DFT results

[one-shot HSE06 on r²SCAN+rVV10 orbitals and geometries] a free-standing (110) film of 8 cation layers cut from monoclinic (P21/c) Hf0.5Zr0.5O2, Hf and Zr in alternate planes, with 1 HF taken up on each face per 38 Å² cell (remark: this method missed its lab check; sensitive to the arrangement of H; the k-mesh can miss a band edge): ionisation energy (from the bulk band edge, face with the higher vacuum level) = 8.47 eV, ionisation energy (from the bulk band edge, face with the lower vacuum level) = 8.39 eV
[r²SCAN+rVV10] free-standing (011) slab of monoclinic (P21/c) HfO₂ with 8 cation layers, 37 Å² surface cell, each side modified by 1 × (−3 O, +2 N) (remark: the same calculation in HSE06 missed its lab check; the k-mesh can miss a band edge): ionisation energy (from the bulk band edge, mean of both faces) = 5.34 eV
[r²SCAN+rVV10] free-standing (101) slab of tetragonal (P42/nmc) ZrO₂ with 6 cation layers, hkl for a 3.6 × 3.6 × 5.2 Å cell, bare, 1 × (Zr → Ba) and 1 V_O per 45 Å² cell, dopants mid-slab (remark: not checked against measurements; includes the doped film's leaving its phase; the k-mesh can miss a band edge): ionisation energy (face with the higher vacuum level) = 7.20 eV, ionisation energy (face with the lower vacuum level) = 6.75 eV, electron affinity (face with the higher vacuum level) = 3.12 eV, electron affinity (face with the lower vacuum level) = 2.67 eV, theoretical band gap (counting any surface states) = 4.08 eV
[one-shot HSE06 on r²SCAN+rVV10 orbitals and geometries] a free-standing (101) film of 6 cation layers cut from tetragonal (P42/nmc) Hf0.5Zr0.5O2, indexed on a 3.6 × 3.6 × 5.2 Å cell, Hf and Zr in alternate planes, with 2 H2O taken up on each face, doped with 1 Si for Hf per 45 Å² cell, dopants in the outermost cation layer at the face with the higher vacuum level before doping (remark: not checked against measurements; sensitive to the arrangement of H; the k-mesh can miss a band edge): ionisation energy (face with the higher vacuum level before doping) = 7.43 eV, ionisation energy (face with the lower vacuum level before doping) = 7.34 eV, electron affinity (face with the higher vacuum level before doping) = 1.68 eV, electron affinity (face with the lower vacuum level before doping) = 1.60 eV, theoretical band gap (counting any surface states) = 5.74 eV